DFT results

r²SCAN gives the Nb-Rh-Pd compound Nb3Rh3Pd2 (space group No. 47) a density of electronic states at εF of 0.76 per eV per atom. r²SCAN predicts that ZrTiRh6 (space group P63/mmc) has a density of electronic states at εF of 0.98 per eV per atom. r²SCAN predicts that the Mo-Co-Ga compound MoCo3Ga2 (space group No. 123) has a density of electronic states at εF of 0.41 per eV per atom. r²SCAN predicts that the Zr-Ti-Ir compound ZrTi2Ir3 (space group No. 123) has a density of electronic states at εF of 0.54 per eV per atom.